DFT results

With r2SCAN+rVV10, we obtain for a free-standing (010) film of 6 cation layers cut from monoclinic (P21/c) ZrO2 (with 1 × (O replaced by NH) on each face per 27 Å² cell) (remark: not checked against measurements) a magnitude of the in-plane relative cation–anion displacement in the middle of the slab of 0.043 Å and a magnitude of the out-of-plane cation–anion polar displacement at the film center of 0.000 Å.
With r2SCAN+rVV10, we obtain for a slab model of the tetragonal Hf₀.₅Zr₀.₅O₂ (112) surface (P42/nmc, free-standing, 8 cation layers) (indexed using lattice parameters 3.6, 3.6 and 5.2 Å, Hf planes alternating with Zr planes, 1 additional peroxidic O per 37 Å² on each of the two surfaces) (remark: not checked against measurements) a magnitude of the in-plane relative cation–anion displacement in the middle of the slab of 0.036 Å and a magnitude of the out-of-plane cation–anion polar displacement at the film center of 0.000 Å.